Compound, Symmetry, Case, Functional, Volume [Å³ per atom]
ordered Sn₀.₁₂₅Si₀.₈₇₅C, Cm, +1% biaxial strain in the (001) plane, MACE-MPA-0+D3(BJ) (machine-learned potential), 11.1